## AlBN2 (R3m, no. 160)
PET-OMAD-S (machine-learned potential) results
elastic modulus C44: 139.1 GPa
VRH Poisson's ratio: 0.251
empirical-model Hv: 22.42 GPa
longitudinal sound velocity v_l (polycrystalline): 11.59 km/s
polycrystalline shear wave velocity: 6.678 km/s
Debye temperature derived from elastic moduli: 1095 K

## Mg2Ni3B (R-3m, no. 166)
SevenNet-0 (machine-learned potential) results
elastic modulus C44: 36.18 GPa
VRH Poisson's ratio: 0.342
longitudinal sound velocity v_l (polycrystalline): 6.209 km/s
polycrystalline shear wave velocity: 3.041 km/s
Debye temperature derived from elastic moduli: 446.1 K